Computed values

At the PBE level, a (100)-oriented tetragonal LaOSbSe<sub>2</sub> surface in P4/nmm (4.1 Å thick film) shows an EA of 4.45 eV.

According to rVV10, a sheet of CdI2-type magnesium chloride (2 layers thick) has an EA of 2.68 eV.

According to r2SCAN, a (100)-oriented orthorhombic Pb<sub>2</sub>Se<sub>2</sub>SnTe surface in Imm2 (8.7 Å thick film) has an EA of 3.78 eV.

According to HSE06, a (11-20)-oriented trigonal GaN<sub>2</sub>Sc surface in P3m1 (10.1 Å thick film) has an EA of 2.00 eV.

According to LDA, a (100)-oriented tetragonal CdNa<sub>2</sub>SnTe<sub>4</sub> surface in I-42m (8.2 Å thick film) has an EA of 4.62 eV.

At the BLYP level, a (11-20)-oriented rhombohedral As<sub>2</sub>MgSn surface in R3m (6.4 Å thick film) shows an EA of 4.67 eV.

At the LDA level, a sheet of rhombohedral Bi<sub>2</sub>SeTe<sub>2</sub> in R-3m (3 layers thick) shows an EA of 4.70 eV.

At the PBE level, a (100)-oriented surface of tetragonal ZrO<sub>2</sub> (zirconia) in P4<sub>2</sub>/nmc (10.8 Å thick film) (remark: doubtful: the cells may differ in a second way, such as a distortion that only some of them made, so their differences needn't come from the stated change) shows an EA of 2.45 eV. In experiments on ZrO2 (phase not stated), the electron affinity is 2.07 eV.

At the PBE+D3(BJ) level, a sheet of monoclinic InSb<sub>3</sub>Te<sub>6</sub> in Cm (2 layers thick) (remark: doubtful) shows an EA of 4.52 eV.

According to PBEsol, a (110)-oriented surface of nantokite (copper(I) chloride) (5.6 Å thick film) has an EA of 3.92 eV.

At the PBEsol level, the (001) surface of rock-salt AgCl in Fm-3m (21.8 Å film) shows an EA of 4.54 eV. Experimentally, AgCl (Fm-3m) has an electron affinity of 3 eV.

According to LDA, the (110) surface of BN in F-43m (5.1 Å film) has an EA of 4.33 eV. In the lab, BN (cubic, F-43m) shows an electron affinity of -0.3 eV.

According to LDA, a (110) film of HfS<sub>4</sub>Sn (roughly 8 Å in thickness, a {100} face of the cubic parent, outermost sulfur substituted with selenium) has an EA of 5.57 eV.

At the HSE06 level, a (11-20)-oriented rhombohedral Al<sub>2</sub>PSb surface in R3m (14.4 Å thick film) shows an EA of 4.34 eV.

According to MS2, a (11-20)-oriented rhombohedral Pb<sub>2</sub>SSe surface in R-3m (4.3 Å thick film) has an EA of 3.10 eV.

At the HSEsol level, the (100) surface of NaZnP in P4/nmm (12.0 Å film) shows an EA of 2.69 eV.